Computed values

Within r2SCAN, the (100) surface of PdAg3 (space group I4/mmm) (10.3 Å film) is found to have a work function of 4.45 eV.
Within PBE, the (100) surface of epsilon-Ag3Sn (space group Pmmn) (4.8 Å film) is found to have a work function of 4.38 eV.
A (010)-oriented surface of monoclinic NbTe<sub>2</sub> (space group C2/m) (film 3.6 angstroms in thickness) was studied in PBEsol, where its work function equals 4.96 eV.
Within r2SCAN, a (100)-oriented film of MoTiSi<sub>2</sub> (around 8 Å in thickness, indices relative to the ordered structure's axes) is found to have a work function of 4.32 eV.
Within r2SCAN, a (010)-oriented surface of CuMg<sub>2</sub> (space group Fddd) (film 8.9 angstroms in thickness) is found to have a work function of 3.77 eV.
A (110)-oriented film of CdAgLi<sub>2</sub> (about 9 Å thick, with gold in place of the outermost silver) was studied in vdW-DF-C09, where its work function equals 3.37 eV.
Within PBE+D3, a sheet of CuSnO2 (space group P4mm) (2 layers) (remark: doubtful) is found to have a work function of 5.33 eV.
A (100)-oriented surface of MoW<sub>2</sub>Si<sub>6</sub> (space group C2/m) (film 15.7 angstroms in thickness) was studied in PBEsol, where its work function equals 4.52 eV.
A (110)-oriented surface of NiCoB (space group Fmmm) (film 5.4 angstroms in thickness) was studied in PBE, where its work function equals 4.72 eV.
A (010)-oriented surface of SnCuAg<sub>2</sub> (space group Pm) (film 16.0 angstroms in thickness) was studied in PBEsol, where its work function equals 4.53 eV.
A (110)-oriented surface of AuPtTi<sub>2</sub> (space group P4/mmm) (film 4.0 angstroms in thickness) was studied in PBEsol, where its work function equals 4.17 eV.
The (10-10) surface of ZrV2N3 (space group P-3m1) (5.2 Å film) was studied in PBE, where its work function equals 4.62 eV.
Within r2SCAN, the (001) surface of SrSi2 (space group P4132) (8.1 Å film) (remark: doubtful) is found to have a work function of 3.52 eV.
Within PBEsol, a (001)-oriented surface of BeAu (space group P2<sub>1</sub>3) (film 9.3 angstroms in thickness) is found to have a work function of 4.80 eV.
A (11-20)-oriented surface of CrN (space group P-6m2) (film 5.3 angstroms in thickness) was studied in PBEsol (remark: doubtful), where its work function equals 4.63 eV.
Within PBEsol, a (11-20) film of ZrWC2 (about 9 Å thick (on the ordered crystal's own axes), with Ta for the outermost W) is found to have a work function of 3.70 eV.
A (100)-oriented surface of IrScSi<sub>3</sub> (space group I4mm) (film 4.1 angstroms in thickness) was studied in PBEsol, where its work function equals 4.70 eV.
Within PBE, a (110)-oriented surface of Zn<sub>2</sub>CuAg (space group P4/mmm) (film 4.3 angstroms in thickness) is found to have a work function of 4.29 eV.
A (111)-oriented surface of face-centered cubic Cu (film 4.2 angstroms in thickness) was studied in PBEsol, where its work function equals 4.90 eV. Experimentally, it has a work function of 4.94 eV (single crystal, (111) face, clean surface).
Within r2SCAN, a (010)-oriented surface of ordered Hf<sub>0.5</sub>Ti<sub>1.5</sub>N (space group Amm2) (film 10.4 angstroms in thickness) is found to have a work function of 3.62 eV.
Within LDA, a (11-20)-oriented surface of Al<sub>6</sub>NiRu (space group P-6m2) (film 6.3 angstroms in thickness) is found to have a work function of 4.65 eV.
A (11-20)-oriented surface of PdRuSi<sub>4</sub> (space group R-3m) (film 4.0 angstroms in thickness) was studied in r2SCAN, where its work function equals 4.73 eV.
Within PBEsol, the (111) surface of Co3Au (space group Pm-3m) (4.2 Å film) is found to have a work function of 5.22 eV.
The (100) surface of HfCoNiSi2 (space group I-4m2) (7.4 Å film) was studied in PBEsol, where its work function equals 4.53 eV.